Computed values

- B2 NiAl in Pm-3m: PBEsol density 6.069 g/cm³, mean distance to the nearest neighbour 2.479 Å, lattice constant a 2.862 Å, mean distance from the Ni site to its 8 nearest neighbours 2.479 Å; vs lab value: density 5.9 g/cm³ (B2, approximate), a = 2.86 Å (CsCl type)